According to r2SCAN+rVV10, GeSb$_2$S$_4$ (space group R-3m) ((0001) in-plane biaxial strain of -3%) (remark: without LO-TO splitting) has a highest optical phonon frequency at Γ of 315 cm^-1.

At the vdW-DF2 level, Ba$_3$PtN (space group Pm-3m) shows a Poisson's ratio (Voigt–Reuss–Hill average) of 0.289, an aggregate compressional wave velocity V$_P$ of 3.087 km/s, a transverse acoustic velocity v$_T$ in polycrystalline form of 1.681 km/s and a Debye characteristic temperature from elastic data of 172.6 K.